{"compound": "TiSnO4", "space_group": "I-4m2", "system": "+4.5% biaxial strain in the (001) plane", "method": "GGA-PBEsol", "lowest Γ-point phonon frequency excluding acoustic modes (imaginary reported as negative) [cm^-1]": -160.1}
{"compound": "monoclinic Ba2CdAl2O6", "space_group": "C2/m, no. 12", "method": "MACE-MPA-0 (machine-learned potential)", "lowest Γ-point phonon frequency excluding acoustic modes (imaginary reported as negative) [cm^-1]": -83.28}